Within r2SCAN+rVV10, the reaction Si-OH + HBr → Si-Br + H2O of one molecule with one Si-OH bond in amorphous SiO₂ with one OH group per six Si atoms (Si₃₆O₇₅H₆ model) (one 1.62 Å bond screened for low product energy, nearest neighbours 4 O for the attacked Si and 1 H plus 1 Si for the leaving O, whose bond angle is 118°) (remark: the glass is a bond-switching model) is found to have a ZPE(pre-reaction complex) − ZPE(free molecule) − ZPE(empty glass) of 0.05 eV and a ZPE correction to the reaction energy (relative to the free gas and the empty glass, by-product removed to the gas phase) of 0.05 eV.